DFT results

At the r²SCAN level, SrNaCO₃F (space group #187) (remark: doubtful) shows a hole eff. mass (directional harmonic avg.) of 1.860 m_0.